First-principles data

Compound, Symmetry, Case, Theory, Remark, Result
"freestanding (011)-oriented HfO2 thin film 4 cation layers thick, cut from the ferroelectric orthorhombic Pca2_1 phase", -, "c as the polar axis, unpassivated", HSE06 on r2SCAN+rVV10 geometries, not checked against measurements; it may have no barrier to the lower form; only metastable; the k-mesh can miss a band edge, ionisation energy (polarization's positive face) 6.41 eV; ionisation energy (polarization's negative face) 7.13 eV; electron affinity (polarization's positive face) 1.56 eV; electron affinity (polarization's negative face) 2.28 eV; computed band gap (counting any surface states) 4.85 eV
"dissociative (e,2e) reaction of gas-phase TaO(NH2)2 leading to neutral Ta(NH2)2 and the O⁺ ion", -, -, ωB97M-V//ωB97X-D3(BJ), not checked against measurements, thermochemical threshold energy at 0 K 21.88 eV
amorphous-phase HfSiO4, -, "reaction Hf-O + H2O → Hf-OH + H-O of one molecule with one Hf-O bond, reaction at one typical 2.24 Å bond, where the attacked Hf has 6 O ligands and the departing O binds 1 Si and 2 Hf at 104° and 127° to that bond", r2SCAN on r2SCAN+rVV10 geometries, the same calculation in r2SCAN+rVV10 missed its lab check on reaction energies; a learned potential made the glass; other bonds change too; the search is unsure in glasses with a metal; the attacked bond doesn't fully break, "reaction energy (from the free gas and the empty glass, negative if favourable) -0.06 eV"
"hydroxylated wurtzite ZnO(0001), with 5.6 bridging OH per nm², after replacing 1.8 OH per nm² by Cl", -, 1.08 nm² cell, r2SCAN+rVV10, "a rebuilt layer, which a real surface needn't reach; the polar slab has an unscreened field", number of broken back bonds in the cell 2
zinc-blende SiC, -, "Cd-on-Si substitution, using elemental reference phases for the atomic chemical potentials", rev-vdW-DF2 with HSE06 band edges, not converged with the cell's size; not checked against measurements, formation energy with Fermi level in mid gap 6.16 eV; most stable charge with Fermi level in mid gap 0.00 e
amorphous SiN:H containing 20 at.% hydrogen (modeled as Si44N62H26), -, "one He atom, lowest-energy site in one cell, centered 2.69 Å from the nearest atom of the pristine glass, shortest contact He–H 2.69 Å", PBE0-D3(BJ) on r2SCAN+rVV10 geometries, not checked against measurements; the glass is a bond-switching model, "solution energy (from the free gas, negative if bound) -0.05 eV"
"(Sr, Zr)-codoped w-GaN with Sr on 12.5% and Zr on 12.5% of cation sites", -, "relaxed lattice parameters and positions (zero stress), one Ga36Sr6Zr6N48 SQS, no configurational averaging", r2SCAN+rVV10, -, mean Born effective charge of Ga (perpendicular to c) 2.72 e; mean Born effective charge of Ga (along c) 2.81 e; mean Born effective charge of Zr (perpendicular to c) 3.79 e; mean Born effective charge of Zr (along c) 4.13 e; mean Born effective charge of Sr (perpendicular to c) 2.30 e; mean Born effective charge of Sr (along c) 2.35 e
copper interstitial in amorphous GeO2, -, "charge state q = +1, electron chemical potential at midgap, average over the cells' most stable sites", HSE06 on r2SCAN geometries, not checked against measurements; a learned potential made the glass, solution energy (against a free Cu atom) -3.32 eV
Nb on Hf's site in a stack of monoclinic HfO2(001) between Ti3AlC(001) electrodes, -, "2.2 Å from the electrode's outer plane at interface 1, at a site bonded to 6 O, 7.5×10¹³ per cm²", PBEsol, one site in one model, number of Bader electrons that the electrode gains from the defect -0.41; Bader charge of the Nb atom 1.29 e
β-Si3N4(0001) with 6.0 OH and 6.0 NH per nm², -, "reaction O-H* + Mo(MeCp)(CO)2(NO) → O-Mo(CO)2(NO)* + MeCpH (Mo(MeCp)(CO)2(NO) = dicarbonyl(methylcyclopentadienyl)(nitrosyl)molybdenum), 1.50 nm² cell, gas at 10 Pa", transition-state theory on ωB97M-V//r2SCAN+rVV10, r2SCAN+rVV10 missed its lab check on sticking probabilities; a higher saddle may lie on the way; an unconfirmed saddle; the slab has a lower form, "log10 of the net rate per site in s⁻¹, ignoring competing reactions (150 °C) -12.7; log10 of the net rate per site in s⁻¹, ignoring competing reactions (250 °C) -10.7; log10 of the net rate per site in s⁻¹, ignoring competing reactions (350 °C) -9.2; log10 of the net rate per site in s⁻¹, ignoring competing reactions (450 °C) -8.2"
the gas-phase oxidative addition Rh(Me-amd)(CO) + SiH4 → RhH(Me-amd)(SiH3)(CO), -, "Me-amd: N,N'-dimethylacetamidinate", collision theory for hard spheres 5 Å across, "not checked against measurements; no saddle was found, and the real rate may be far lower; may be far slower at low pressure", "log10 of an upper bound on the rate constant in cm³ molecule⁻¹ s⁻¹ (100 °C, high-pressure limit) -9.4; log10 of an upper bound on the rate constant in cm³ molecule⁻¹ s⁻¹ (200 °C, high-pressure limit) -9.3; log10 of an upper bound on the rate constant in cm³ molecule⁻¹ s⁻¹ (300 °C, high-pressure limit) -9.3; log10 of an upper bound on the rate constant in cm³ molecule⁻¹ s⁻¹ (400 °C, high-pressure limit) -9.3"
VBr2, "C2/m, #12", -, optB88-vdW//rev-vdW-DF2, open d shells are described poorly without a U; only collinear orders in a small cell were searched, net magnetic moment per formula unit 0.00 μB; largest atomic moment 2.60 μB
decomposition of surface-bound CH2CHC(O)CHCHCHC to surface-bound CH2CHC(O)CHCCHC and hydrogen adatom on Rh(111), -, -, harmonic transition-state theory on RPBE//rev-vdW-DF2, -, "log10 of the forward rate constant in s⁻¹ (200 °C) 7.4; log10 of the forward rate constant in s⁻¹ (300 °C) 8.4; log10 of the forward rate constant in s⁻¹ (400 °C) 9.2; log10 of the backward rate constant in s⁻¹ (300 °C, per site at unit coverages) 8.2"
PtAl, "P213, #198", Al interstitial, PBEsol + defect scattering theory, "not checked against measurements; only the initial slope, as a whole at.% may add far less; may not be converged with the cell's size; a host atom left its site as it relaxed", residual resistivity in the dilute limit 66.3 μΩ cm per at.%
F on O's site in amorphous InGaZnO4 of low density (5.53 g/cm³), -, "at an O site originally bonded to Ga at 1.90 Å, In at 2.25 Å, In at 2.25 Å, In at 2.32 Å", DD-PBE0, a learned potential made the glass; not checked against measurements; one site in one model; includes a lasting rearrangement of the glass; a lower form of another sort isn't counted, transition level below conduction band (+1/-1) -0.47 eV
Cl adatom on Al/Sc-terminated Al3Sc(111), -, -, detailed balance with unit sticking on rev-vdW-DF2, this method missed its lab check on binding energies, log10 of the desorption rate constant in s⁻¹ (200 °C) -28.4; log10 of the desorption rate constant in s⁻¹ (300 °C) -21.0; log10 of the desorption rate constant in s⁻¹ (400 °C) -15.8